Task: estimate the transition-state theory on rev-vdW-DF2//r²SCAN+rVV10 result for the reaction [C2H3O2]* + MoO2Cl2 → Cl* + [C2H3O2]MoO2Cl* at a full inhibitor layer of acetic acid (bound by AcOH → C2H3O2* + ½ H2; 7.6 per nm²) on clean ruthenium (0001) surface (A = 1.57 nm², P = 10 Pa) (remark: not checked against measurements; a lower path may exist; an unconfirmed saddle; the adsorbed precursor is ionized, so this holds only at about one per cell; the product can fall back, so it assumes a further step that takes 1 s; with estimated vibrations).
Answer: log10 of the net rate per site in s⁻¹ at 250 °C, for this reaction in the absence of competing ones -19.4, log10 of the net rate per site in s⁻¹ at 400 °C, for this reaction in the absence of competing ones -18.1 and log10 of the net rate per site in s⁻¹ at 550 °C, for this reaction in the absence of competing ones -17.3

Q: What does transition-state theory on r²SCAN+rVV10 give for the reaction HfCl4 → HfCl3* + Cl* at a full inhibitor layer of (dimethylamino)trimethylsilane (bound by SiMe3(NMe2) + H* → SiC3H9* + C2H7N; 2.5 per nm²), less one molecule per cell, on OH-terminated amorphous HfO2 (6.7 OH nm⁻²) (A = 1.19 nm², P = 10 Pa) (remark: not checked against measurements; an unconfirmed saddle; in the adsorbed product the ligand only bridges to the surface; one patch of a glass that a learned potential made; the product can fall back, so it assumes a further step that takes 1 s; with estimated vibrations)?
A: The log10 of the net rate per site in s⁻¹ at 150 °C, for this reaction in the absence of competing ones is -2.9, the log10 of the net rate per site in s⁻¹ at 250 °C, for this reaction in the absence of competing ones is -2.2 and the log10 of the net rate per site in s⁻¹ at 350 °C, for this reaction in the absence of competing ones is -1.7.

Task: estimate the transition-state theory on r²SCAN+rVV10 result for the reaction N-H* + HfCp(OMe)3 → N-Hf(OMe)3* + CpH (HfCp(OMe)3 = (cyclopentadienyl)trimethoxohafnium) on AlN(0001) with a mixed 3:1 NH2:NH3 termination, one group on every top Al atom (A = 1.00 nm², P = 10 Pa) (remark: this method missed its lab check on sticking probabilities; a lower path may exist; the polar slab has an unscreened field; with estimated vibrations).
Answer: log10 of the net rate per site in s⁻¹ at 150 °C, for this reaction in the absence of competing ones -16.9, log10 of the net rate per site in s⁻¹ at 250 °C, for this reaction in the absence of competing ones -14.7, log10 of the net rate per site in s⁻¹ at 350 °C, for this reaction in the absence of competing ones -13.2 and log10 of the net rate per site in s⁻¹ at 450 °C, for this reaction in the absence of competing ones -12.1

Q: What does transition-state theory on ωB97M-V//r²SCAN+rVV10 give for the reaction O-H* + HfCl4 → O-HfCl3* + HCl at a full inhibitor layer of bis(dimethylamino)dimethylsilane (bound by SiMe2(NMe2)2 + H* → SiC4H12N* + C2H7N; 1.8 per nm²), less one molecule per cell, on OH-terminated amorphous Al2O3 (7.2 OH nm⁻²) (A = 1.11 nm², P = 10 Pa) (remark: not checked against measurements; one patch of a glass that a learned potential made; the slab has a lower form; with estimated vibrations)?
A: The log10 of the net rate per site in s⁻¹ at 150 °C, for this reaction in the absence of competing ones is 1.5, the log10 of the net rate per site in s⁻¹ at 250 °C, for this reaction in the absence of competing ones is 3.6 and the log10 of the net rate per site in s⁻¹ at 350 °C, for this reaction in the absence of competing ones is 4.0.

Q: What does transition-state theory on r²SCAN+rVV10 give for the reaction O-H* + SiHCl3 → O-SiCl3* + H2 on methyl-terminated amorphous SiO2 with residual OH (2.8 Si-CH3 and 1.4 OH per nm²), a model of SiOCH (A = 1.45 nm², P = 10 Pa) (remark: this method missed its lab check on sticking probabilities; one patch of a glass that a learned potential made; the slab may have a lower form; with estimated vibrations)?
A: The log10 of the net rate per site in s⁻¹ at 150 °C, for this reaction in the absence of competing ones is -13.1, the log10 of the net rate per site in s⁻¹ at 250 °C, for this reaction in the absence of competing ones is -10.7, the log10 of the net rate per site in s⁻¹ at 350 °C, for this reaction in the absence of competing ones is -9.1 and the log10 of the net rate per site in s⁻¹ at 450 °C, for this reaction in the absence of competing ones is -7.9.

Q: What does transition-state theory on rev-vdW-DF2//r²SCAN+rVV10 give for the reaction MoO2Cl2 → MoO2Cl* + Cl* at a full inhibitor layer of acetylacetone (enol) (bound by Hacac → C5H7O2* + ½ H2; 2.7 per nm²), less one molecule per cell, on bare Cu(111) (1.48 nm² cell, gas at 10 Pa) (remark: not checked against measurements; from a constrained structure, not a true saddle; the inhibitors move aside, over an unknown barrier; the product can fall back, so it assumes a further step that takes 1 s; with estimated vibrations)?
A: The log10 of the net rate per site in s⁻¹ at 250 °C, for this reaction in the absence of competing ones is 2.7, the log10 of the net rate per site in s⁻¹ at 400 °C, for this reaction in the absence of competing ones is -0.7 and the log10 of the net rate per site in s⁻¹ at 550 °C, for this reaction in the absence of competing ones is -2.9.

Task: estimate the transition-state theory on optB88-vdW//r²SCAN+rVV10 result for the reaction [C4H8O]* + Mo(PhEt)2 → [C4H8O]Mo(PhEt)* + PhEt (Mo(PhEt)2 = bis(ethylbenzene)molybdenum) at a full inhibitor layer of butanal (bound by butanal → C4H8O*; 0.9 per nm²) on amorphous Si3N4 with 4.3 NH2 and 4.3 NH per 100 Å² of surface (A = 1.16 nm², P = 10 Pa) (remark: not checked against measurements; crowded by its periodic images; from a constrained structure, not a true saddle; its edge-sharing tetrahedra may be unusually reactive; one patch of a glass that a learned potential made; the slab has a lower form; with estimated vibrations).
Answer: log10 of the net rate per site in s⁻¹ at 150 °C, for this reaction in the absence of competing ones -13.5, log10 of the net rate per site in s⁻¹ at 250 °C, for this reaction in the absence of competing ones -10.8 and log10 of the net rate per site in s⁻¹ at 350 °C, for this reaction in the absence of competing ones -9.5

Task: estimate the transition-state theory on rev-vdW-DF2//r²SCAN+rVV10 result for the reaction Mo(CO)6 → Mo(CO)5* + CO* at a full inhibitor layer of (dimethylamino)trimethylsilane (bound by SiMe3(NMe2) → SiC5H14N* + ½ H2; 2.0 per nm²) on bare W(110) (1.48 nm² cell, gas at 10 Pa) (remark: not checked against measurements; from a constrained structure, not a true saddle; the inhibitors move aside, over an unknown barrier; the rate leaves out the wait in a deeper state, so may be far too fast; the top may be a constrained point on the way into the layer; with estimated vibrations).
Answer: log10 of the net rate per site in s⁻¹ at 150 °C, for this reaction in the absence of competing ones -0.2, log10 of the net rate per site in s⁻¹ at 250 °C, for this reaction in the absence of competing ones -0.6 and log10 of the net rate per site in s⁻¹ at 350 °C, for this reaction in the absence of competing ones -0.8

Task: estimate the transition-state theory on optB88-vdW//r²SCAN+rVV10 result for the reaction [C2H5O]* + MoCl5 → Cl* + [C2H5O]MoCl4 at a full inhibitor layer of ethanol (bound by EtOH → C2H5O* + ½ H2; 6.7 per nm²) on bare TiN(100) (1.78 nm² cell, gas at 10 Pa) (remark: not checked against measurements; each molecule is taken to wait as the bound ion; from a constrained structure, not a true saddle; the adsorbed precursor is ionized, so this holds only at about one per cell; the separated products may be too high; with estimated vibrations).
Answer: log10 of the net rate per site in s⁻¹ at 250 °C, for this reaction in the absence of competing ones -9.7, log10 of the net rate per site in s⁻¹ at 400 °C, for this reaction in the absence of competing ones -7.7 and log10 of the net rate per site in s⁻¹ at 550 °C, for this reaction in the absence of competing ones -6.7

Task: estimate the transition-state theory on HSE06-D3(BJ)//r²SCAN+rVV10 result for the reaction [C6H5N]H* + Hf(NMe2)4 → [C6H5N]Hf(NMe2)3* + HNMe2 (Hf(NMe2)4 = tetrakis(dimethylamido)hafnium) at a full inhibitor layer of aniline (bound by aniline + OH* → C6H6N* + H2O; 3.9 per nm²) on amorphous Ta2O5 with 4.7 OH per nm² (1.27 nm² cell, gas at 10 Pa) (remark: not checked against measurements; from a constrained structure, not a true saddle; one patch of a glass that a learned potential made; the slab has a lower form; with estimated vibrations).
Answer: log10 of the net rate per site in s⁻¹ at 150 °C, for this reaction in the absence of competing ones -17.5, log10 of the net rate per site in s⁻¹ at 250 °C, for this reaction in the absence of competing ones -15.4 and log10 of the net rate per site in s⁻¹ at 350 °C, for this reaction in the absence of competing ones -14.0

Task: estimate the transition-state theory on r²SCAN+rVV10 result for the reaction MoCp2H2 → MoH(C5H5)2* + H* (MoCp2H2 = bis(cyclopentadienyl)dihydridomolybdenum) at a full inhibitor layer of butanethiol (bound by BuSH → C4H9S* + ½ H2; 5.9 per nm²) on clean molybdenum (110) surface (A = 1.54 nm², P = 10 Pa) (remark: not checked against measurements; from a constrained structure, not a true saddle; the final products' energy is unknown; the inhibitors move aside, over an unknown barrier; the top may be a constrained point on the way into the layer; with estimated vibrations).
Answer: log10 of the net rate per site in s⁻¹ at 150 °C, for this reaction in the absence of competing ones -41.4, log10 of the net rate per site in s⁻¹ at 250 °C, for this reaction in the absence of competing ones -33.7 and log10 of the net rate per site in s⁻¹ at 350 °C, for this reaction in the absence of competing ones -28.4

Q: What does transition-state theory on rev-vdW-DF2//r²SCAN+rVV10 give for the reaction Ru(tmm)(CO)3 → Ru(tmm)(CO)2* + CO (Ru(tmm)(CO)3 = tricarbonyl(trimethylenemethane)ruthenium) at a full inhibitor layer of acetylacetone (enol) (bound by Hacac + OH* → C5H7O2* + H2O; 2.8 per nm²), less one molecule per cell, on Cu2O(100) with 5.6 bridging OH/nm² (model of native copper oxide) (A = 1.43 nm², P = 10 Pa) (remark: not checked against measurements; from a constrained structure, not a true saddle; with estimated vibrations)?
A: The log10 of the net rate per site in s⁻¹ at 150 °C, for this reaction in the absence of competing ones is -17.9, the log10 of the net rate per site in s⁻¹ at 250 °C, for this reaction in the absence of competing ones is -14.7 and the log10 of the net rate per site in s⁻¹ at 350 °C, for this reaction in the absence of competing ones is -12.6.

Task: estimate the transition-state theory on HSE06-D3(BJ)//r²SCAN+rVV10 result for the reaction O-H* + Ru(EtCp)2 → O-Ru(EtCp)* + EtCpH (Ru(EtCp)2 = bis(ethylcyclopentadienyl)ruthenium) at a full inhibitor layer of acetic acid (bound by AcOH + OH* → C2H3O2* + H2O; 5.7 per nm²), less one molecule per cell, on wurtzite CoO(0001) with 5.7 bridging OH per nm² (a model of cobalt's native oxide) (1.40 nm² cell, gas at 10 Pa) (remark: not checked against measurements; from a constrained structure, not a true saddle; with estimated vibrations).
Answer: log10 of the net rate per site in s⁻¹ at 150 °C, for this reaction in the absence of competing ones -40.2, log10 of the net rate per site in s⁻¹ at 250 °C, for this reaction in the absence of competing ones -32.7 and log10 of the net rate per site in s⁻¹ at 350 °C, for this reaction in the absence of competing ones -27.6

Q: What does transition-state theory on rev-vdW-DF2//r²SCAN+rVV10 give for the reaction SiH3Me → SiH2Me* + H* (SiH3Me = methylsilane) on bare Si0.5Ge0.5(100), with buckled dimers (p(2×2)) (1.22 nm² cell, gas at 10 Pa) (remark: this method missed its lab check on sticking probabilities; a lower path may exist; one random arrangement of the alloy; the product can fall back, so it assumes a further step that takes 1 s)?
A: The log10 of the net rate per site in s⁻¹ at 150 °C, for this reaction in the absence of competing ones is 1.3, the log10 of the net rate per site in s⁻¹ at 250 °C, for this reaction in the absence of competing ones is 1.3, the log10 of the net rate per site in s⁻¹ at 350 °C, for this reaction in the absence of competing ones is 0.8 and the log10 of the net rate per site in s⁻¹ at 450 °C, for this reaction in the absence of competing ones is -0.8.